Task: estimate the MACE-MPA-0 (machine-learned potential) result for cubic Ba2RhZnSe6 (Fm-3m, #225).
Answer: heat of formation -0.84 eV atom⁻¹

Q: What does PBEsol give for monoclinic TaWSe5 (C2/c, #15)?
A: The heat of formation is -0.13 eV atom⁻¹.

Q: What does PET-OMat-S (machine-learned potential) give for V2Co3Ni (C2)?
A: The heat of formation is -0.10 eV atom⁻¹.

Task: estimate the r2SCAN result for CuMn2InS4 (I-42m).
Answer: heat of formation -0.91 eV atom⁻¹

Q: What does PET-OMat-S+D3(BJ) (machine-learned potential) give for kesterite CZTSe (I-4, #82)?
A: The heat of formation is -0.34 eV atom⁻¹.
As measured, it has a formation enthalpy of -391.91 kJ/mol (298 K, calorimetry from elements).

Task: estimate the LDA result for trigonal WSi7C8 (P3m1, #156) (remark: doubtful: it includes the strain energy of another functional's geometry).
Answer: heat of formation -0.11 eV atom⁻¹

Task: estimate the SG4 result for CdHg4Se2Te3 (I-4m2).
Answer: heat of formation -0.18 eV atom⁻¹

Q: What does BEEF-vdW give for hexagonal Pt2PbGe2 (P63/mmc, #194)?
A: The heat of formation is -0.28 eV atom⁻¹.

Task: estimate the r2SCAN result for trigonal Ti5W4 (P-3m1, #164) (remark: doubtful: it includes the strain energy of another functional's geometry).
Answer: heat of formation 0.07 eV atom⁻¹

Q: What does LDA give for trigonal GeP4S7 (P-3m1, #164)?
A: The heat of formation is -0.16 eV atom⁻¹.

Q: What does PET-OMat-S (machine-learned potential) give for CaTlSn4 (Immm) (remark: doubtful: it relaxed to a cell whose proportions differ from the given one's by over 8%)?
A: The heat of formation is -0.25 eV atom⁻¹.

Task: estimate the r2SCAN result for tetragonal Fe5Mn3 (I4/mmm, #139) (remark: doubtful).
Answer: heat of formation 0.18 eV atom⁻¹

Task: estimate the PET-OMat-S (machine-learned potential) result for tetragonal Mn2Fe3Pd2 (I4mm, #107).
Answer: heat of formation 0.00 eV atom⁻¹

Q: What does PBEsol give for trigonal Cu2GaInO4 (P-3m1, #164)?
A: The heat of formation is -1.25 eV atom⁻¹.

Q: What does HSE06 give for trigonal PbCd2S3 (P3m1, #156)?
A: The heat of formation is -0.59 eV atom⁻¹.

Task: estimate the HSE06 result for tetragonal GdSc2ZnN (P4/mmm, #123).
Answer: heat of formation -0.91 eV atom⁻¹

Q: What does r2SCAN give for rhombohedral CaSiCl6 (R-3, #148)?
A: The heat of formation is -1.68 eV atom⁻¹.

Q: What does PBEsol give for Sr3Sc2O6 (I4/mmm)?
A: The heat of formation is -3.20 eV atom⁻¹.

Task: estimate the MACE-MPA-0 (machine-learned potential) result for LiO (Fm-3m).
Answer: heat of formation -1.16 eV atom⁻¹
In experiments on Li2O2 (P63/mmc), the formation enthalpy is -634.3 kJ/mol (298.15 K).

Task: estimate the PET-OMat-S (machine-learned potential) result for SrCuMnGe2 (C2) (remark: not the ground state).
Answer: heat of formation -0.32 eV atom⁻¹

Task: estimate the HSE06+D3(BJ) result for monoclinic VMo3S7Se (Cm, #8) (remark: doubtful: it includes the strain energy of another functional's geometry).
Answer: heat of formation -1.00 eV atom⁻¹

Q: What does r2SCAN give for orthorhombic Ti2W3O12 (Pbcn, #60)?
A: The heat of formation is -2.56 eV atom⁻¹.

Task: estimate the BEEF-vdW result for Y5Mo2O12 (C2/m) (remark: doubtful: it includes the strain energy of another functional's geometry).
Answer: heat of formation -3.16 eV atom⁻¹

Task: estimate the LAK result for MgScBi (P4/nmm).
Answer: heat of formation -0.31 eV atom⁻¹